6H-SrMnO3 (P63/mmc) / DFT (r2SCAN) / density 5.59 g/cm³ / energy above competing phases 6 meV/atom / cohesive energy 5.33 eV/atom
Al₂Ga₃Ti₃ (Pmmm) / DFT (r2SCAN) / density 5.42 g/cm³ / energy above competing phases 27 meV/atom / cohesive energy 4.19 eV/atom / states at Fermi level 0.49 per eV per atom